Formula, Space group, Case, Theory, Remark, Result, experiment
CuBr3, C2/m, -, DFT (LDA), -, lowest optical phonon at the zone centre (negative if imaginary) 52.64 cm⁻¹, -
BiInS3, P2_1/m, biaxially strained by -0.8% in the (010) plane, DFT-r2SCAN, without LO-TO splitting, highest zone-center phonon 313 cm-1, -
LiInO2, I-42d, -, DFT-r2SCAN, -, density 4.971 g/cm³; mean distance to the nearest neighbour 2.013 Å; lattice constant a 4.599 Å; mean distance from Li to its 4 nearest neighbours 1.996 Å, -
MgAg2SnS4, P-42m, "-3% biaxial strain parallel to (001), zero out-of-plane strain", DFT-HSE06, -, lowest optical phonon at the zone centre (negative if imaginary) 23.34 cm⁻¹, -
Au2CrO2, P-3m1, in the unit cell of Ag2CrO2, DFT-r2SCAN, -, lowest optical phonon at the zone centre (negative if imaginary) 20.56 cm⁻¹, -
Y2C electride, -, strained +3% in shear between [11-20] and [1-100], DFT-PBEsol, -, calculated band gap 0.00 eV, "unstrained Y2C (R-3m): band gap = 0 eV (metallic, no gap)"
PdCuIn2, P4/mmm, -, DFT-PBEsol, -, formation energy -0.22 eV/atom, -
TiSe, P63/mmc, -0.5% uniaxial strain along [0001], DFT-r2SCAN, -, "density of states within about 0.2 eV of the Fermi level 0.644 states/eV per atom; mean Fermi velocity 2.342 10⁵ m/s; energy relative to the unstrained cell 0.306 meV/atom; uniaxial stress, positive in tension -0.918 GPa", -